DFT results

Fe1 Ni2 Pd1 (I4/mmm, tetragonal) by EAM (force field) → frequency of the lowest Γ-point optical mode (negative values denote imaginary frequencies) 147.2 cm^-1
IrPd3 (P-3m1) by DFT (LDA) → frequency of the lowest Γ-point optical mode (negative values denote imaginary frequencies) 70.79 cm^-1